First-principles data

## zinc-blende AlAs, aluminum-site sodium
HSE06 results
distance from the Na atom to its nearest neighbour, As (charge -2): 2.59 Å
displacement of the Na atom from the lattice site (charge -2): 0.03 Å

## bare α-Al2O3(0001) slab, ordered monolayer of C6H6O (R-OH → RO* + H*, R = phenyl, H* on a surface anion), molecules packed at 2.56 per nm², 1 to a cell
rev-vdW-DF2 results
remark: this kind of calculation missed its lab check; such tilts were far too large
tilt of the tails from the surface normal: 73 degrees